Calculated properties

AgZnInTe3 (Cm), (100) surface / r2SCAN+rVV10 (remark: may be polar) / E_surf 0.48 J/m^2
CaTi(BO3)2 (R-3) / HSE06 hybrid DFT / calculated band gap 4.97 eV
BaLa3Se4 (P63/mmc) / phonons alone in r2SCAN, at 300 K / r2SCAN electron mean free path at 300 K 5.4 nm
Cd5OS4 (I-4m2) / r2SCAN+rVV10 / r2SCAN Boltzmann-transport lattice thermal conductivity κl along the best-conducting direction at 300 K 5.24 W/m-K
CrP2O7 (P21) / r2SCAN meta-GGA / ΔEf -2.25 eV atom⁻¹
CsSbAsS4 (P-1), (100) surface plane / r2SCAN+rVV10 / E_surf 0.27 J/m^2
Cs2TiSe4 (C2/m) / r2SCAN+rVV10 / G 6 GPa / tensile modulus 15 GPa
spinel Sn3N4 (Fd-3m) / r2SCAN+rVV10 / crystallographic density Dx 7.47 g/cm³ / energy relative to the most stable decomposition products 8 meV/atom / cohesive energy Ec 4.24 eV atom⁻¹ [lab value: density 7.42 g/cm³ (γ, spinel)]
InAl2F9 (P-3c1) / DD-RSH-CAM with spin-orbit coupling / calculated Eg^dir − Eg (DD-RSH-CAM) 0.00 eV
Na6Hf2O7 (C2/c), temperature: 300 / Boltzmann equation in r2SCAN / BTE-calculated mean phonon thermal conductivity κph at 300 K using the r²SCAN functional 3.15 W/m-K / lattice thermal conductivity along the least conductive direction at 300 K (r2SCAN) 2.75 W/m-K / max/min LTC anisotropy at 300 K (DFT-r2SCAN + BTE) 1.28 / mean ratio of phonon line width to phonon frequency at 300 K (DFT-BTE, r2SCAN) 2.23 % / off-diagonal share of the lattice thermal conductivity at 300 K from r2SCAN Boltzmann transport 15.75 %
Y3Ga5O12 garnet / r2SCAN meta-GGA / ε(0) 12.5 [lab value: static permittivity 11.56 (microwave dielectric ceramic)]
TmFe2Si2 (I4/mmm) / r2SCAN+DMFT at 600 K with a fixed double counting (remark: 4f levels left out) / visible light transmittance of a 10 nm metal film (DMFT) 28 % / paramagnetic gap from the DMFT optics calculation 0.0 eV / conductivity spectral weight from 0 to 0.5 eV in DMFT, normalised to its band-theory value 75 % / α_DMFT(λ = 5000 nm) 28.6 per μm / R(5000 nm) from DMFT 85 % / DMFT solar absorptance of a flat surface 45.6 %
anti-ThCr2Si2-type La2BiO2 / Meep, on r2SCAN+rVV10 / WGP ER (λ = 193 nm) 24.8 dB / wire grid polarizer transmission (193 nm) 28 %
LiPtIn4 (I4/mcm) / r2SCAN meta-GGA / net magnetization 0.00 Bohr magnetons per atom
BiGe4Te5 (R-3m) / r2SCAN meta-GGA / cell volume per atom 27.8 Å³/atom
Sc3N2S (P63/mmc), (20-21) surface / r2SCAN+rVV10 / E_surf 1.84 J/m^2
MgBeSi2P4 (I-4) / HSE06 hybrid DFT / 300 K lattice thermal conductivity (LTC) along a from the Peierls–Boltzmann equation using HSE06 37.58 W/m-K / bb component of the lattice thermal conductivity tensor at 300 K (BTE with HSE06 force constants) 37.58 W/m-K / lattice thermal cond. κ_latt ∥ c (T = 300 K, HSE06, Boltzmann eq.) 38.73 W/m-K / mean free path above which phonons carry half of the heat at 300 K (Boltzmann transport, HSE06) 219.5 nm / isotopically pure mean κL at 300 K (HSE06, BTE) 39.08 W/m-K / proportion of heat-carrying phonon scattering due to 4-phonon interactions at 300 K (Peierls-Boltzmann equation, HSE06 hybrid functional) 6.1 %
Pt8Si2B (C2/m), (001) surface plane / r2SCAN meta-GGA / E_vac − EF 5.18 eV
BaTa2O6 (P-31m) / an optimally tuned hybrid (PBE-based, with a spin-orbit correction) / calculated direct–fundamental bandgap difference (optimally tuned hybrid functional) 0.18 eV
TiW2Si6 (C222), (100) surface plane / r2SCAN meta-GGA / E_vac − EF 4.31 eV
LiScSi2 (Pnma) / r2SCAN meta-GGA / net magnetization 0.00 Bohr magnetons per atom
BaNb7O9 (P4/mmm) / r2SCAN meta-GGA / degree of current spin polarization (negative when minority-spin dominated) 0.00 % / smallest principal plasma frequency 1.53 eV / max. eigenvalue of the ωp tensor 3.43 eV / ρ0λ 27.1 10⁻¹⁶ Ω m² / minimum ρλ over the transport axes 20.3 10⁻¹⁶ Ω m² / (ρλ)_max (worst axis) 82.7 10⁻¹⁶ Ω m²
SrSn3Se4 (R3m) / HSEsol (remark: without LO-TO splitting) / highest-frequency Γ mode without LO–TO splitting 172 1/cm
Sr4Zr3TiO12 (P4/mmm), (201) surface / r2SCAN meta-GGA (remark: perhaps lowered by a distortion) / E_surf 1.21 J/m^2
Sr2MgGe2O7 (P-421m) / r2SCAN with independent particles and HSE06's gap, where absorption reaches 1 per μm (remark: by direct transitions alone, 0.11 eV above the indirect gap) / photon energy at α = 1 × 10⁴ cm⁻¹ 5.61 eV
PtTe5 (P-3m1) / r2SCAN meta-GGA / G 14 GPa / tensile modulus 34 GPa
KCd2Br5 (P21/m) / r2SCAN+rVV10 / ε(0) 8.6
Ti2MoIr (Fm-3m) / r2SCAN, from the Fermi surface / average plasma frequency 5.64 eV
simple cubic P / r2SCAN+rVV10 / bulk modulus K 122 GPa [lab value: bulk modulus 95 GPa (simple cubic, powder, high-pressure phase, extrapolated to zero pressure, diamond anvil XRD)]
TeS2 (R-3m) / r2SCAN+rVV10 / bulk modulus K 32 GPa
Y3Ge2 (P4/mbm) / anisotropic Eliashberg theory in PBEsol / anisotropic Eliashberg Tc 3.9 K
MgHgS2 (P-4m2) / r2SCAN+rVV10 / crystallographic density Dx 5.03 g/cm³ / energy relative to the most stable decomposition products 56 meV/atom / cohesive energy Ec 3.08 eV atom⁻¹